| compound | symmetry | system | functional | calculated band gap [eV] |
|---|---|---|---|---|
| trigonal NbPt4Se8Te2 | No. 156 | biaxial ε∥ = +0.8%, (0001) plane | LDA | 0.0 |
| tetragonal intermetallic Ti8Fe6IrPt | No. 139 | - | HSE06 | 0.0 |
| Li2C2N2SeS | P1 | P1 order with 67% unlike pairs | r²SCAN+SOC | 4.6 |
| rhombohedral Ti2Ta2Ru2Co3Ni3 | No. 160 | - | HSE12s | 0.0 |